Simulation summary

Cl6 Cr1 La1 (Fm-3m) by PBEsol+U → highest spin moment of any atom 2.974 μ_B
(11-20) K1 O6 Ru1 Te1 surface (P312), 5.2 Å thick by hybrid DFT (HSE06) (remark: not the ground state) → highest spin moment of any atom 0.441 μ_B
Np1 O1 Se1 (P4/nmm) by PBEsol+SOC → highest spin moment of any atom 2.802 μ_B, largest single-atom μ_orb (magnitude) 2.422 μ_B
EuI2 (Pnma) by DFT (PBEsol) → highest spin moment of any atom 6.942 μ_B
(1 1 0) Ir1 Mn1 Sn1 Ti1 surface (F-43m), 4.4 Å thick by DFT (r2SCAN) (remark: doubtful) → highest spin moment of any atom 3.901 μ_B
(1 0 0) Co1 La1 Ni1 P2 surface (I-4m2), 5.7 Å thick by r2SCAN+rVV10 (remark: doubtful) → highest spin moment of any atom 0.378 μ_B
Ba2 La1 O6 Ru1 (P-1), Y substitutional on Ba, sublattice concentration 1/6 by DFT (PBEsol) (remark: not the ground state; doubtful: differences from other cells or methods may come from unequal k-meshes, smearings or other settings) → highest spin moment of any atom 1.519 μ_B